DFT results

- Re₂BiO₆ (C2/c, No. 15): HSE06 + SOC Seebeck coefficient α (undoped, direction of maximum σ, T = 300 K) -8 μV/K, Seebeck coefficient α (undoped, direction of maximum σ, T = 600 K) -5 μV/K, Seebeck coefficient α (undoped, direction of maximum σ, T = 900 K) 2 μV/K, undoped Seebeck coefficient along the second-best conducting direction at 300 K -19 μV/K, undoped Seebeck coefficient along the second-best conducting direction at 900 K -18 μV/K
- Ba2MgBiSb (Cmc21): r2SCAN + SOC (remark: The undoped crystal's own electrons and holes change the coefficient by 10 μV/K or more up to 10¹⁸ per cm³ at 900 K, and the second set's often at heavier doping and lower temperature too. Those values hang on the gap, and on giving electrons and holes the same relaxation time. r2SCAN usually makes a gap too narrow. HSE06 gives these bands a gap of 0.82 eV) Seebeck coefficient Sa of the undoped material at 300 K -288 μV/K, thermopower S (undoped, b direction, 300 K) 473 μV/K
- PtTaTe₅ (Cmcm, No. 63): r2SCAN + SOC (remark: The undoped crystal's own electrons and holes change the coefficient by 10 μV/K or more up to 10²¹ per cm³ at 300 K, up to 10²¹ at 600 K and up to 10²¹ at 900 K, and the second set's often at heavier doping and lower temperature too. Those values hang on the overlap, and on giving electrons and holes the same relaxation time. r2SCAN can close a real gap) intrinsic S at 300 K 3 μV/K, intrinsic S at 600 K 6 μV/K, intrinsic S at 900 K 7 μV/K
- Ba2GeAs2 (P21/c): r2SCAN + SOC (remark: The undoped crystal's own electrons and holes change the coefficient by 10 μV/K or more up to 10¹⁸ per cm³ at 600 K and up to 10¹⁹ at 900 K, and the second set's often at heavier doping and lower temperature too. Those values, of which some even have their sign reversed, hang on the gap, and on giving electrons and holes the same relaxation time. r2SCAN usually makes a gap too narrow. HSE06 gives these bands a gap of 0.91 eV) 300 K undoped thermopower along the axis of third-highest σ 934 μV/K
- Sb2S3 (R-3m): HSE06 + SOC Seebeck coefficient Sa of the undoped material at 300 K -694 μV/K, undoped c-axis Seebeck coefficient at 300 K 702 μV/K
- GaCd₂CuSe₄ (I4̄2m, No. 121): HSE06 + SOC intrinsic S at 900 K -554 μV/K
- Ge2TeSe (R-3m): HSE06 + SOC intrinsic S at 300 K 376 μV/K, intrinsic S at 600 K 176 μV/K, intrinsic S at 900 K 83 μV/K
- In₄CdP₄Se (R3m, No. 160): HSE06 + SOC Seebeck coefficient Sa of the undoped material at 600 K -719 μV/K, undoped c-axis Seebeck coefficient at 600 K -1022 μV/K